DFT results

| formula | space group | system | functional | remark | computed energy gap [eV] | experimental value |
|---|---|---|---|---|---|---|
| A15 Ti₃Pt | - | strained +1.5% in shear between [110] and [001] | r²SCAN | - | 0.00 | unstrained Ti3Pt (A15, Pm-3n): band gap = 0 eV (a metal, no gap) |
| ordered InSn₀.₅Ge₀.₅S₂ | P2/m, #10 | - | r²SCAN | - | 0.00 | - |
| InNiF₆ | R-3, #148 | collinear AFM, moments changing sign from one (10-10) plane to the next | r²SCAN | doubtful: the run may have ended in a false, metastable or unconverged electronic or spin state | 0.74 | - |
| V₂Mn₃CoGe₂ | R3m, #160 | - | LDA | - | 0.00 | - |